Computed values

With rev-vdW-DF2, we obtain for Au<sub>2</sub>HgSiS<sub>2</sub>Se<sub>2</sub> in C2 (remark: doubtful) a hole effective mass (harmonic mean over directions) of 0.907 mₑ.
Calculations on the potassium cadmium bismuth chloride KCdBiCl<sub>6</sub> in P312 with HSE06 hybrid DFT (remark: doubtful) yield a hole effective mass (harmonic mean over directions) of 6.599 mₑ.
With optPBE-vdW, we obtain for Be<sub>3</sub>HgS<sub>2</sub>Se<sub>2</sub> in Fmm2 a hole effective mass (harmonic mean over directions) of 0.334 mₑ, a Hill shear modulus of 38.54 GPa, a Hill Young's modulus E<sub>H</sub> of 97.91 GPa, a maximum zone-centre vibrational frequency of the computational cell of 532.2 cm^-1, a ΔH<sub>mix</sub> relative to Be<sub>2</sub>SSe (P-4m2) and Hg<sub>2</sub>SSe (P-4m2) of 65.19 meV/atom and a ν<sub>H</sub> of 0.270.
With DFT (PBEsol), we obtain for MgHgGe<sub>2</sub>P<sub>4</sub> in I-4 a hole effective mass (harmonic mean over directions) of 0.224 mₑ, a Hill shear modulus of 34.05 GPa, a Hill Young's modulus E<sub>H</sub> of 88.22 GPa, an elastic constant C<sub>11</sub> of 105.8 GPa, an elastic constant C<sub>12</sub> of 56.80 GPa and an elastic constant C<sub>13</sub> of 57.28 GPa.
With r2SCAN meta-GGA, we obtain for SbGaO3 in Pcca a hole effective mass (harmonic mean over directions) of 1.024 mₑ.
With r2SCAN meta-GGA, we obtain for Ba<sub>2</sub>TiOS<sub>3</sub> in Immm a hole effective mass (harmonic mean over directions) of 0.639 mₑ.
With HSE06 hybrid DFT, we obtain for In2SSe2 in Imm2 (remark: doubtful) a hole effective mass (harmonic mean over directions) of 1.295 mₑ.
Calculations on CsRbCdCa<sub>2</sub>O<sub>4</sub> in Cm with mTASK (remark: doubtful) yield a hole effective mass (harmonic mean over directions) of 2.756 mₑ.
With DFT (PBEsol), we obtain for MgZnGeSe4 in I-4 (remark: doubtful) a hole effective mass (harmonic mean over directions) of 0.664 mₑ.
Calculations on the strontium calcium cadmium sulfide SrCaCdS<sub>3</sub> in C2/c with TASK (remark: doubtful) yield a hole effective mass (harmonic mean over directions) of 0.901 mₑ.
Calculations on MgCdGe<sub>2</sub>P<sub>4</sub> in I-4 with r2SCAN meta-GGA yield a hole effective mass (harmonic mean over directions) of 0.288 mₑ, a Hill shear modulus of 37.49 GPa, a Hill Young's modulus E<sub>H</sub> of 96.11 GPa, an elastic constant C<sub>11</sub> of 113.0 GPa and an elastic constant C<sub>12</sub> of 53.56 GPa.
Calculations on Au<sub>3</sub>VS<sub>2</sub>Te<sub>2</sub> in Cmm2 with LDA+U yield a hole effective mass (harmonic mean over directions) of 0.315 mₑ.
Calculations on ZrPd2O6 in P-31m with DFT-LDA yield a hole effective mass (harmonic mean over directions) of 1.404 mₑ.
Calculations on monoclinic ordered YAgTe0.5S0.5Se in Cm, #8 with PBEsol+SOC yield a hole effective mass (harmonic mean over directions) of 0.363 mₑ.
With r²SCAN+D3(BJ)-ATM, we obtain for In<sub>4</sub>BiSb<sub>3</sub>S<sub>12</sub> in Pm (remark: doubtful) a hole effective mass (harmonic mean over directions) of 1.357 mₑ.
With TASK, we obtain for Li<sub>5</sub>AuO<sub>2</sub>Te in P4/mmm (remark: doubtful) a hole effective mass (harmonic mean over directions) of 0.514 mₑ.
Calculations on FrCsTiCl6 in F-43m with r2SCAN meta-GGA (remark: doubtful) yield a hole effective mass (harmonic mean over directions) of 2.441 mₑ.
With DFT-LDA, we obtain for Be<sub>4</sub>Se<sub>3</sub>O in P-43m a hole effective mass (harmonic mean over directions) of 0.457 mₑ and a ΔH<sub>mix</sub> relative to BeSe (F-43m) and BeO (F-43m) of 253.3 meV/atom.
Calculations on the Li-Sc-Pt-Sn compound LiScPtSn in F-43m with MVS yield a hole effective mass (harmonic mean over directions) of 0.333 mₑ.
Calculations on GaAlB<sub>2</sub>N<sub>4</sub> in Amm2 with DFT (PBEsol) yield a hole effective mass (harmonic mean over directions) of 0.619 mₑ, a Hill shear modulus of 178.4 GPa, a Hill Young's modulus E<sub>H</sub> of 437.4 GPa, a ν<sub>H</sub> of 0.226 and a hardness (Vickers, empirical estimate) of 26.94 GPa.
Calculations on the magnesium mercury zinc sulfide MgHgZn<sub>2</sub>S<sub>4</sub> in P3m1 with TASK yield a hole effective mass (harmonic mean over directions) of 0.615 mₑ.
Calculations on the rubidium lithium bismuth antimonide Rb<sub>4</sub>Li<sub>2</sub>BiSb in Amm2 with r²SCAN+rVV10 (remark: doubtful) yield a hole effective mass (harmonic mean over directions) of 2.571 mₑ.
Calculations on NaYSSe in R3m with DFT-LDA yield a hole effective mass (harmonic mean over directions) of 0.484 mₑ.
With r2SCAN meta-GGA, we obtain for the yttrium molybdenum oxide Y<sub>6</sub>MoO<sub>12</sub> in R-3 a hole effective mass (harmonic mean over directions) of 2.182 mₑ.
With DFT (PBEsol), we obtain for LaSeF in R-3m a hole effective mass (harmonic mean over directions) of 0.701 mₑ, a Hill shear modulus of 18.50 GPa, a Hill Young's modulus E<sub>H</sub> of 50.35 GPa, an elastic constant C<sub>11</sub> of 100.7 GPa and an elastic constant C<sub>12</sub> of 41.00 GPa.
Calculations on the indium aluminum oxide InAlO<sub>3</sub> in P2<sub>1</sub>/m with mTASK (remark: doubtful) yield a hole effective mass (harmonic mean over directions) of 1.545 mₑ.
Calculations on Tl<sub>2</sub>Ga<sub>2</sub>S<sub>3</sub>Se in Cm with r2SCAN meta-GGA yield a hole effective mass (harmonic mean over directions) of 0.662 mₑ.
Calculations on Hf<sub>2</sub>ZrTiS<sub>4</sub>Se<sub>4</sub> in P1 with r²SCAN+D3(BJ) yield a hole effective mass (harmonic mean over directions) of 0.281 mₑ and a maximum zone-centre vibrational frequency of the computational cell of 321.6 cm^-1.
Calculations on Ba3Al2MoO9 in P-3m1 with r²SCAN+D3(BJ)-ATM (remark: doubtful) yield a hole effective mass (harmonic mean over directions) of 1.335 mₑ.
With DFT (PBEsol), we obtain for the rubidium sodium silver telluride RbNaAg<sub>2</sub>Te<sub>2</sub> in P-3m1 a hole effective mass (harmonic mean over directions) of 0.123 mₑ, a Hill shear modulus of 14.70 GPa, a Hill Young's modulus E<sub>H</sub> of 37.42 GPa, an elastic constant C<sub>11</sub> of 78.35 GPa and an elastic constant C<sub>12</sub> of 31.78 GPa.
With DFT-LDA, we obtain for the rubidium strontium lead selenide Rb<sub>2</sub>SrPb<sub>2</sub>Se<sub>4</sub> in C2/m a hole effective mass (harmonic mean over directions) of 0.955 mₑ.
With PBEsol+D3(BJ), we obtain for Cs2Rb2TeHI in Imm2 a hole effective mass (harmonic mean over directions) of 1.048 mₑ and a ΔH<sub>mix</sub> relative to Cs<sub>4</sub>TeHI (I4mm) and Rb<sub>4</sub>TeHI (I4mm) of 6.931 meV/atom.